When C_Si in beta-Si₃N₄ (charge -2, atom: N with 1 C at 1.51 Å and 2 Si at 1.71 to 1.72 Å, 1.5 Å from the defect) is calculated with DFT (r2SCAN), the Bader charge of N (ground state) is -1.89 e and the change in the Bader charge of N (from the perfect crystal) is 0.42 e.
We ran r²SCAN on r²SCAN+rVV10 geometries on an N atom (in C2H9N2Si; bonded to 2 H and N; accepting an H bond from O, donating an H bond to O) of the adsorbed product of the step O-SiMe2(NMe2)* + N2H4 → O-SiMe2(NHNH2)* + HNMe2 (earlier: SiMe2(NMe2)2 binds at O-H and loses NMe2 as HNMe2) on α-cristobalite SiO₂(101) with 4.9 Q³ silanols/nm² (adsorbate coverage of 0.61 per nm²) (remark: the product may have lower forms) and found that its Bader charge of N (ground state) is -0.82 e, its Bader charge of N (with the core hole, counting its charge) is -0.95 e and its adsorbate's gain of Bader electrons with the core hole (which overstates the charge transfer) is 0.12.
When Ta on Ga's site in wurtzite GaN (P63mc) (charge +2) is calculated with DFT (r2SCAN), the Bader charge of N (mean over 4 atoms 1.9 Å from the defect's centre) is -1.60 e, the Bader charge of N (one atom 3.2 Å from the defect's centre) is -1.62 e, the Bader charge of Ga (mean over 3 atoms 3.2 Å from the defect's centre) is 1.62 e and the Bader charge of Ga (mean over 9 atoms 3.3 Å from the defect's centre) is 1.62 e.
We ran r²SCAN on r²SCAN+rVV10 geometries on a surface N atom (bonded to 2 Al, and to S of the adsorbate; 0.4 Å above the adsorbate-free surface's top heavy atom) beside reacted SF6 (split into F3S (on N) and 3 × F (on Al)) on AlN(101̄0) (clean surface) (adsorbate coverage of 1.08 per nm²) (remark: other products may be lower; less sure, as electrons probably drifted into a level that the hole pulls down) and found that its Bader charge of N (with the core hole, counting its charge) is -1.44 e.